{"compound": "La3AlSe6", "space_group": "Cmc2_1", "method": "r²SCAN+rVV10 shifted to the HSE06 gap", "a-axis refractive index at 589 nm": 2.72, "RI at 589 nm (along b)": 2.64, "refractive index n in the crystallographic c direction at λ = 589 nm": 2.71}
{"compound": "RbCu2ICl2", "space_group": "P2_1/m", "method": "r²SCAN+rVV10 shifted to the HSE06 gap", "refractive index (589 nm, 36° from c)": 1.97, "RI at 589 nm (along b)": 1.98, "principal refractive index at 589 nm (15° from a)": 2.05}
{"compound": "C3H5N", "space_group": "Pnma", "method": "r²SCAN+rVV10 shifted to the HSE06 gap", "a-axis refractive index at 589 nm": 1.51, "RI at 589 nm (along b)": 1.50, "refractive index n in the crystallographic c direction at λ = 589 nm": 1.73}
{"compound": "Ac3CoO6", "space_group": "Cmc21", "method": "r²SCAN+U shifted to the HSE06 gap", "a-axis refractive index at 589 nm": 1.98, "RI at 589 nm (along b)": 2.02, "refractive index n in the crystallographic c direction at λ = 589 nm": 2.05}
{"compound": "Li3IrF7", "space_group": "Cm", "method": "r²SCAN shifted to the HSE06 gap", "index of refraction at 589 nm almost perpendicular to the ab-plane": 1.54, "principal refractive index at 589 nm (6° from a)": 1.69, "RI at 589 nm (along b)": 1.69}
{"compound": "MnHfO4", "space_group": "P2/c", "method": "r²SCAN+U shifted to the HSE06 gap", "RI at 589 nm (along b)": 2.43, "refractive index (589 nm, 37° from c)": 2.45, "principal refractive index at 589 nm (44° from a)": 2.58}
{"compound": "BiB2O4F", "space_group": "P32", "method": "r²SCAN shifted to the HSE06 gap", "refractive index at 589 nm (E ⊥ c)": 1.90, "refractive index n in the crystallographic c direction at λ = 589 nm": 1.94}
{"compound": "LaC6N9", "space_group": "Cmcm", "method": "r²SCAN shifted to the HSE06 gap", "a-axis refractive index at 589 nm": 2.21, "RI at 589 nm (along b)": 1.58, "refractive index n in the crystallographic c direction at λ = 589 nm": 1.62}